Computed values

* cleavage by aqueous HCl of the Nb–N bond in a NbO(OH)2-NHNbO(OH)2 cluster modeling the oxidized surface of niobium nitride, 3 more waters included explicitly, 1 mol dm⁻³ etchant with its components already associated, metal first takes up the new ligand: LC-ωPBE-D3(BJ)/SMD//B3LYP-D4 (remark: this method missed its lab check; includes the metal's uptake of water; the metal may hold too few waters; forms with a further bridge, which can be much lower, were left out) Gibbs energy of the reactant complex relative to the separated reactants (25 °C) -95.7 kJ/mol, Gibbs energy of the intermediate relative to the separated reactants (with the bond whole and a new group other than water on the metal, 25 °C) -106.9 kJ/mol, Gibbs energy of the second transition state relative to the separated reactants (Nb-N breaks and H transfer, 25 °C) -71.9 kJ/mol, Gibbs energy of the product complex relative to the separated reactants (25 °C) -148.2 kJ/mol
* a shorted capacitor of polar (Pca21) HfO2 (001) between Zr-ended ZrB2(0001) electrodes, 8 cation planes thick, AlB2-type ZrB2 strained to fit the film, abrupt single-domain model, polarization counted from cubic fluorite, planes counted from the interface that the polarization points away from: r²SCAN+rVV10 (remark: not checked against measurements) density of states at the Fermi level in cation plane 1 0.074 per eV per cation, density of states at the Fermi level in cation plane 2 0.0059 per eV per cation, density of states at the Fermi level in cation plane 3 0.00075 per eV per cation, density of states at the Fermi level in cation plane 4 0.00015 per eV per cation, density of states at the Fermi level in cation plane 5 0.00089 per eV per cation, density of states at the Fermi level in cation plane 6 0.017 per eV per cation